[rev-vdW-DF2//r2SCAN+rVV10] SH adsorbed on α-cristobalite SiO2(101) with 4.9 single silanols per nm², coverage 0.61 per nm², intact (remark: the same calculation in r2SCAN+rVV10 missed its lab check): adsorption energy, defined as E(adsorbate/surface) − E(surface) − E(free adsorbate) = -0.40 eV
[HSE06-D3//r2SCAN+rVV10] F2 adsorbed on Si(100)-(2×1), with one F on each dimer atom, coverage 0.85 per nm², intact (remark: not checked against measurements; at best metastable, as a reacted form is lower in r2SCAN+rVV10): adsorption energy, defined as E(adsorbate/surface) − E(surface) − E(free adsorbate) = -0.03 eV